Crystal & Space group & Theory & Mean free path of electrons at 300 K [nm] \\
\hline
NaLiHg2 & Cmcm, No. 63 & phonons alone in PBEsol, at 300 K & 6.5 \\
Re2Si & P63/mmc, No. 194 & phonons alone in PBEsol, at 300 K & 2.4 \\
LiCa2Pd2 & Immm, No. 71 & phonons alone in PBEsol, at 300 K & 24.5 \\
YMgIn & P-62m, No. 189 & phonons alone in PBEsol, at 300 K & 21.6 \\
ScZr3N4 & Pm-3m, No. 221 & phonons alone in PBEsol, at 300 K & 8.0 \\
RhPd2CdPb2 & Cmmm, No. 65 & phonons alone in PBEsol, at 300 K & 16.5 \\
Li5Tl2 & R-3m, No. 166 & phonons alone in PBEsol, at 300 K & 7.3 \\
ScNi2Zn & Fm-3m, No. 225 & phonons alone in PBEsol, at 300 K & 5.1 \\
Ca2Pd3Ga & R-3m, No. 166 & phonons alone in PBEsol, at 300 K & 11.9 \\
La2PdPtP2 & P-6m2, No. 187 & phonons alone in PBEsol, at 300 K & 7.8 \\
PtAl5 & I4/mcm & phonons alone in PBEsol, at 300 K & 15.6 \\
TiB & Pnma & phonons alone in PBEsol, at 300 K & 7.4 \\
Zr2BTe & P63/mmc, No. 194 & phonons alone in PBEsol, at 300 K & 4.9 \\
LiYCu2Al2 & Cmmm & phonons alone in PBEsol, at 300 K & 7.9 \\
Ni3ZnGaGe & P-6m2, No. 187 & phonons alone in PBEsol, at 300 K & 15.1 \\
Ca2Pt2Al & Immm, No. 71 & phonons alone in PBEsol, at 300 K & 12.5 \\
KIr2As2 & I4/mmm & phonons alone in PBEsol, at 300 K & 8.3 \\
hexagonal PtSn & - & phonons alone in PBEsol, at 300 K & 14.0 \\
MgAg7 & P4/mmm, No. 123 & phonons alone in PBEsol, at 300 K & 37.8 \\
ThAu2 & P6/mmm, No. 191 & phonons alone in PBEsol, at 300 K & 8.8 \\
Co2AlSi3 & P-4m2, No. 115 & phonons alone in PBEsol, at 300 K & 6.1 \\
CaIr2Ge2 & I4/mmm & phonons alone in r2SCAN, at 300 K & 12.7 \\
Zr2TcIr & Fm-3m, No. 225 & phonons alone in r2SCAN, at 300 K & 36.1 \\
AcRuGe & P4/nmm, No. 129 & phonons alone in r2SCAN, at 300 K & 3.4 \\
YNi2Ge2 & I4/mmm & phonons alone in PBEsol, at 300 K & 5.9 \\
BaAu2H & Imm2, No. 44 & phonons alone in r2SCAN, at 300 K & 14.7 \\
SrRhGe & P4/nmm, No. 129 & phonons alone in PBEsol, at 300 K & 6.6 \\
Hf2TcRh & Fm-3m, No. 225 & phonons alone in r2SCAN, at 300 K & 27.1 \\
PaGe & Fm-3m & phonons alone in PBEsol, at 300 K & 8.7 \\
Ca3Rh4Ge4 & I-43m, No. 217 & phonons alone in PBEsol, at 300 K & 4.4 \\
ZrAs & Fm-3m, No. 225 & phonons alone in PBEsol, at 300 K & 3.1 \\
LuRh3 & Pm-3m, No. 221 & phonons alone in PBEsol, at 300 K & 5.7 \\